Simulation summary

formula	space group	theory	remark	energy of mixing from Ga4NAs3 and In4NAs3 in the Cm structure [meV/atom]
In₃GaNAs₃	Cm	r2SCAN meta-GGA	doubtful: the cell and its end members may not have kept one structure	84.02